Crystal & Space group & System & Functional & Remark & Result \\
\hline
PtTe & R3̄m & - & r2SCAN+D4 & - & shear modulus 28 GPa; Young's modulus 74 GPa \\
AgPN₂ & I4̄2d & - & HSE & - & static permittivity 10.8 \\
GdCuO₂ & R3̄m & temperature: 300 & Boltzmann equation in PET-OMat, on a structure that the potential relaxed and DFT didn't & - & mean lattice thermal conductivity at 300 K by the Boltzmann equation in a learned potential 13.86 W/(m K); lattice thermal conductivity in its best direction at 300 K by the Boltzmann equation in a learned potential 16.86 W/(m K); lattice thermal conductivity in its worst direction at 300 K by the Boltzmann equation in a learned potential 12.37 W/(m K); ratio of the best direction's lattice thermal conductivity to the worst's at 300 K by the Boltzmann equation in a learned potential 1.36; mean lattice thermal conductivity with one isotope of each element at 300 K by the Boltzmann equation in a learned potential 14.03 W/(m K); mean width of the phonons, as a share of their frequency, at 300 K by the Boltzmann equation in a learned potential 3.05 % \\
cubic WC & - & - & r²SCAN & - & root-mean-square Fermi velocity 8.76 10⁵ m/s; plasma frequency along a 9.63 eV; plasma frequency along b 9.63 eV; plasma frequency along c 9.63 eV \\
ordered CuBTe₀.₂₅Se₁.₇₅ (101̄) surface & P1 & - & r²SCAN & perhaps lowered by a distortion & surface energy 0.37 J/m² \\
ordered Mg₀.₅Zn₀.₅Sb & P2₁2₁2₁ & - & r2SCAN+rVV10 & - & net moment 0.00 μB per atom \\
ordered In₂Ga₂Ge₀.₅Si₀.₅Te₄ & P4̄ & temperature: 600, bands: hse06, carriers: electrons, doping: 19 & phonons at Γ and the response to a field (r2SCAN+rVV10) & - & static permittivity, as AMSET was given it 13.0; polar phonon's effective energy 20 meV \\
TmY₇Ac₈O₂₄ & P1̄ & - & r²SCAN & - & volume 15.9 Å³ per atom \\